HSE06+D3(BJ) predicts that a two-dimensional structure of O3 Sn1 Zn1 (space group R3m, no. 160) (2 layers thick) (remark: doubtful) has a VBM depth below vacuum of 5.9 eV.

r2SCAN meta-GGA gives Ag8 As1 P1 Sb1 (space group C2, no. 5) a V/N of 19 Å³/atom.

r2SCAN meta-GGA predicts that Ca5 Ni2 S12 Sr3 (space group R32, no. 155) has a harmonic mean of the directional hole effective masses of 0.706 m0 and a formation energy referenced to the R-3c phases of Ca4NiS6 and Sr4NiS6 of -2.871 meV/atom.

DFT (PBEsol) predicts that the (110) surface of MnP-type ZrTe (space group Pnma) (8.3 Å film) has a N(E) within ~0.2 eV of E_F of 0.846 states/eV per atom.

SG4 predicts that Al1 Sn2 Zr5 (space group C2/c, no. 15) has a N(E) within ~0.4 eV of E_F of 0.984 states/eV per atom.

HSE06 hybrid DFT gives the neutral point defect C_i in Cu7 Zn1 (space group Fm-3m, no. 225) (32-atom cell, Cu-rich growth conditions) (remark: doubtful: it includes the strain energy of another functional's geometry) an energy of formation of 3.3 eV.

DFT (PBEsol) gives Ga substituting for Si (site 2 of 5) in Sn2Si5C6Ge (space group Cm) (10% Ga) a N(E) within ~0.4 eV of E_F of 0.051 states/eV per atom.

HSE06 hybrid DFT gives the neutral point defect V_S (site 3 of 8) in Be1 Pb1 S8 Zn6 (space group Cm, no. 8) (32-atom supercell) a calculated widest gap in the density of states around E_F of 1.149 eV and a calculated energy gap between occupied and unoccupied states of 0.546 eV.